Simulation summary

Formula & Symmetry & System & Theory & Remark & Ionization energy [eV] \\
\hline
KHS(100) surface & Cmcm, no. 63 & 9.3 Å film & WC & - & 4.60 \\
Zn$_{2}$HfO$_{4}$(010) surface & Pbam, no. 55 & 9.6 Å film & PBEsol & - & 6.02 \\
BSe & - & Ga atom occupying a B lattice site in a sheet, 1 in 32 & r2SCAN & - & 5.83 \\
Rb2LiRhH6 & P-3m1 & (11-20) surface, 8.9 Å film & r2SCAN & - & 4.48 \\
CdAlSbSe & R3m & (11-20) surface, 6.5 Å film & PBEsol & - & 5.27 \\
Pb$_{3}$SnSe$_{4}$(110) surface & P4/mmm, no. 123 & 15.1 Å film & SCAN+rVV10 & - & 4.33 \\
EuFeO$_{3}$(100) surface & Pnma, no. 62 & 5.3 Å film & HSE06 & not the ground state & 5.33 \\
Mg$_{2}$AgGaS$_{4}$(100) surface & I-42m, no. 121 & 14.2 Å film & r2SCAN & - & 6.51 \\
Mg6Bi2N & Fm-3m & (111) surface, 10.4 Å film & PBEsol & - & 3.21 \\
orthorhombic perovskite YGaO$_{3}$(001) surface & - & 10.5 Å film & LDA & - & 6.52 \\
PbSbO$_{2}$I & - & slab model of the (110) surface, about 11 Å thick (on the ordered crystal's own axes), with Cl for the outermost I & LDA & - & 5.98 \\
BaCu$_{2}$Se$_{2}$(11-20) surface & P-3m1, no. 164 & 8.3 Å film & HISS+SOC & - & 4.26 \\
Cs2ThI6 & P-3m1, trigonal & (10-10) surface, 21.7 Å slab & HSE06 & - & 6.27 \\
Rb2NaRhF6 & Fm-3m, cubic & (110) surface, 12.0 Å slab & N12 & - & 4.97 \\
scheelite ScVO$_{4}$(001) surface & - & 10.6 Å film & r²SCAN+D3(BJ)-ATM & - & 8.12 \\
PdZnF$_{6}$(11-20) surface & R-3, no. 148 & 10.0 Å film & WC & - & 8.36 \\
NaBH$_{3}$(010) surface & P-1, no. 2 & 12.7 Å film & LDA & - & 4.96 \\
GaInAs$_{2}$(110) surface & Pmc2$_{1}$, no. 26 & 10.7 Å film & optB88-vdW & - & 5.00 \\
LaNiBi(110) surface & F-43m, no. 216 & 4.7 Å film & r2SCAN & - & 3.28 \\
Pb3SnS3Se & R3m & (11-20) surface, 8.4 Å film & HISS+SOC & - & 5.05 \\
Ta$_{2}$Se$_{3}$(110) surface & P2$_{1}$/m, no. 11 & 8.9 Å film & GAM & - & 3.60 \\
LiBaP(11-20) surface & P-6m2, no. 187 & 13.1 Å film & HSE06 & - & 2.99 \\
GeI2 & P63mc & sheet, 1 layer & LDA & - & 5.85 \\
TlF(010) surface & Pmmn, no. 59 & 17.8 Å film & WC & - & 5.49 \\
CsCNSe(010) surface & Pnma, no. 62 & 6.3 Å film & r2SCAN & - & 5.46 \\
LaOAt & P4/nmm, no. 129 & two-dimensional (2D) nanosheet, 2 layers & HSE06+D3 & - & 6.54 \\
PtSSe & Pm & sheet, 2 layers & rev-vdW-DF2 & - & 5.39 \\
InGaPSb(11-20) surface & P3m1, no. 156 & 4.2 Å film & r2SCAN & - & 5.44 \\
Tl$_{4}$InBr$_{5}$(100) surface & I4/m, no. 87 & 10.3 Å film & PBEsol & - & 5.12 \\
Pb2CdSnTe4 & P4mm & (110) surface, 9.5 Å film & PBEsol & - & 4.12 \\
AgCuIn$_{2}$Se$_{4}$(100) surface & I-42m, no. 121 & 8.9 Å film & HLE16 & - & 6.83 \\
Sb$_{2}$S$_{3}$ & - & two-dimensional (2D) nanosheet & LDA & - & 5.58 \\